Simulation summary

lone W adatom at a step of Al(100) whose edge runs along a close-packed row / RPBE (remark: the same calculation in r2SCAN+rVV10 missed its lab check on metal adatoms; a lower site may have been missed; the adatom is metastable, as it's lower once it enters or rearranges the surface) / adsorption energy at the step foot, relative to the free atom (negative = bound): -4.997 eV
lone Nb adatom at a step of Ag(100) whose edge runs along a close-packed row / RPBE (remark: the same calculation in r2SCAN+rVV10 missed its lab check on metal adatoms; the adatom is metastable, as it's lower once it enters or rearranges the surface) / adsorption energy at the step foot, relative to the free atom (negative = bound): -2.868 eV
single Ni atom adsorbed at the B step edge (triangular microfacet) of Zr(0001) / r2SCAN+rVV10 (remark: this method missed its lab check on metal adatoms; the adatom is metastable, as it's lower once it enters or rearranges the surface; the slab's magnetism may be an artefact) / adsorption energy at the step foot, relative to the free atom (negative = bound): -5.179 eV
single Hf adatom at a close-packed step of fcc Co(100) / r2SCAN+rVV10 (remark: this method missed its lab check on metal adatoms; the adatom is metastable, as it's lower once it enters or rearranges the surface) / adsorption energy at the step foot, relative to the free atom (negative = bound): -6.891 eV
single Ru atom adsorbed at the B step edge (triangular microfacet) of Pd(111) / RPBE (remark: the same calculation in r2SCAN+rVV10 missed its lab check on metal adatoms; the adatom is metastable, as it's lower once it enters or rearranges the surface; the slab's magnetism may be an artefact) / adsorption energy at the step foot, relative to the free atom (negative = bound): -4.328 eV